## Ca3AlO in Pm-3m
LDA results
density of states within about 0.2 eV of the Fermi level: 0.742 states/eV per atom